Computed values

| compound | space group | theory | result |
|---|---|---|---|
| ThCr2Si2-type LaCo2Si2 | I4/mmm, no. 139 | r²SCAN | average Bader volume of La 20.1 Å^3; average Bader volume of Co 14.1 Å^3; average Bader volume of Si 16.4 Å^3 |
| Zr2BeAs | P2_1/m, no. 11 | r²SCAN | average Bader volume of Zr 16.3 Å^3; average Bader volume of Be 10.7 Å^3; average Bader volume of As 24.8 Å^3 |
| MgFe2NbO6 | P1 | r2SCAN+U | average Bader volume of Mg 4.8 Å^3; average Bader volume of Fe 8.7 Å^3; average Bader volume of Nb 9.0 Å^3; average Bader volume of O 12.8 Å^3 |
| La2Pd3P | Fmmm, no. 69 | r²SCAN | average Bader volume of La 21.3 Å^3; average Bader volume of Pd 22.6 Å^3; average Bader volume of P 21.2 Å^3 |
| CuAgZn2 | P4/mmm, no. 123 | r²SCAN | average Bader volume of Cu 13.0 Å^3; average Bader volume of Ag 17.4 Å^3; average Bader volume of Zn 12.7 Å^3 |
| TiNb5Mo6 | Immm, no. 71 | r²SCAN | average Bader volume of Ti 10.4 Å^3; average Bader volume of Nb 15.1 Å^3; average Bader volume of Mo 18.7 Å^3 |
| Rb3Na2AgF9 | C2/m, no. 12 | r²SCAN | average Bader volume of Rb 24.9 Å^3; average Bader volume of Na 7.6 Å^3; average Bader volume of Ag 11.2 Å^3; average Bader volume of F 15.8 Å^3 |
| C9H12N4S2 | Fdd2, no. 43 | r2SCAN+rVV10 | average Bader volume of C 9.2 Å^3; average Bader volume of H 6.0 Å^3; average Bader volume of N 10.8 Å^3; average Bader volume of S 31.3 Å^3 |
| CoNi2Zn | Pmmm, no. 47 | r²SCAN | average Bader volume of Co 10.8 Å^3; average Bader volume of Ni 11.5 Å^3; average Bader volume of Zn 11.0 Å^3 |
| RbRh3S5 | C2/m | r²SCAN | average Bader volume of Rb 26.5 Å^3; average Bader volume of Rh 14.1 Å^3; average Bader volume of S 21.1 Å^3 |
| K2NaSb | P6_3/mmc, no. 194 | r2SCAN+rVV10 | average Bader volume of K 26.1 Å^3; average Bader volume of Na 14.1 Å^3; average Bader volume of Sb 80.9 Å^3 |
| FrRb4Br5 | Immm | r2SCAN+rVV10 | average Bader volume of Fr 44.4 Å^3; average Bader volume of Rb 30.3 Å^3; average Bader volume of Br 49.0 Å^3 |
| Y2Ru3Ga5 | Ibam, no. 72 | r²SCAN | average Bader volume of Y 15.4 Å^3; average Bader volume of Ru 21.0 Å^3; average Bader volume of Ga 16.7 Å^3 |
| wurtzite-derived Mg2PN3 | - | r²SCAN | average Bader volume of Mg 5.1 Å^3; average Bader volume of P 3.5 Å^3; average Bader volume of N 17.0 Å^3 |
| CoB4O7 | Cmcm | r2SCAN+U | average Bader volume of Co 9.6 Å^3; average Bader volume of B 1.2 Å^3; average Bader volume of O 10.9 Å^3 |
| LaRhAs | I41md | r²SCAN | average Bader volume of La 21.4 Å^3; average Bader volume of Rh 22.2 Å^3; average Bader volume of As 22.5 Å^3 |